Simulation summary

reduced-density amorphous InGaZnO4 (ρ = 4.75 g cm⁻³), O atom (bonded to 1 In and 2 Ga at 1.82 to 2.35 Å), pristine structure from quench run 8 by r2SCAN (remark: such values missed their lab check; a learned potential made the glass) => C_Q(¹⁷O) 4.82 MHz, electric field gradient asymmetry parameter 0.20
alpha-quartz SiO2 (No. 154), nearest-neighbor Al_Si–H_i pair, charge -1, spin 1/2, about C1 symmetry, nucleus: Si with 4 O at 1.57 to 1.63 Å, 3.52 Å from the atom with the most spin by DD-PBE0 on HSE06 geometries (remark: this charge is never the stable one) => ∫(ρ↑ − ρ↓) dV over the atom's Voronoi cell 0.003 electrons
(2,4-dimethylpentadienyl)(ethylcyclopentadienyl)ruthenium adsorbed on amorphous HfO2 with 6.7 OH per nm², associative (non-dissociative) adsorption at 0.84 nm⁻² by r2SCAN+rVV10 (remark: one small patch, and a learned potential made the glass) => shortest nonbonded H···Hf distance between adsorbate H and surface Hf 2.79 angstrom, largest change in Ru-C bond length on adsorption 0.026 angstrom
Co at the (21-31) twin boundary in hcp Ru, substituting for Ru 1.4 Å from the boundary plane, one solute atom per 0.93 nm² by r2SCAN (remark: this method missed its lab check) => impurity segregation energy with respect to the substitutional position in bulk Ru (negative = attractive) -0.31 eV